Computed values

triclinic CrW$_{2}$TeO$_{12}$ (P1), neutral O interstitial (O$_{i}$), 32 atoms/cell
functional: r²SCAN
net spin moment of the cell: 2 μB
largest spin moment on one atom: 0.818 μB

Pd$_5$Sn (R32, No. 155), (10$\bar{1}$0) slab, 4.2 Å thick film
functional: HSE06
remark: doubtful: it includes the strain energy of another functional's geometry
surface energy: 1.45 J/m²

Au3In (Pm-3m), neutral Au interstitial, 32-atom cell, Au-rich
functional: LDA
remark: doubtful: it includes the strain energy of another functional's geometry
defect formation energy: 0.36 eV

ordered InAs$_{0.5}$Sb$_{0.5}$ (Pm, No. 6), silicon incorporated on the antimony sublattice (site 3 of 3), 1-in-6 replacement
functional: PBEsol
substitution energy: 0.97 eV

TiRh$_2$Al (I4/mmm, No. 139)
functional: mBEEF
density of states within about 0.2 eV of the Fermi level: 0.315 states/eV per atom
mean Fermi velocity: 5.494 10⁵ m/s

Ru$_2$IrCo$_2$ (Cm, No. 8)
functional: GAM
net moment: 0.81 μB per atom

Y$_3$RhPd$_2$In$_2$Sn (Cm, No. 8), neutral antisite yttrium on the indium sublattice, supercell size: 27 atoms, reference: pure elements
functional: PET-MAD-S 1.6 (machine-learned potential)
defect formation energy: 0.64 eV

ordered InP$_{0.6}$As$_{0.4}$ (R$\bar{3}$m, No. 166), (11$\bar{2}$0) slab, 7.8 Å thick film
functional: HSE06
remark: doubtful
density of states within about 0.2 eV of the Fermi level: 0.231 states/eV per atom

RbCdGeAs$_2$ (P$\bar{1}$, No. 2), (001) slab, 12.2 Å thick film
functional: HSE06
ionization potential: 4.44 eV

Ti$_4$RuFe$_3$ (P4/mmm, No. 123), (110) slab, 6.3 Å thick film
functional: r2SCAN+rVV10
remark: doubtful
work function: 4.68 eV

Cr3Rh4 (C2/m)
functional: HSE06
density of states within about 0.2 eV of the Fermi level: 0.739 states/eV per atom

NiAs-type BaO (P63/mmc), Rb substituting for Ba, 1 in 18
functional: r2SCAN+D3(BJ)
substitution energy: 3.91 eV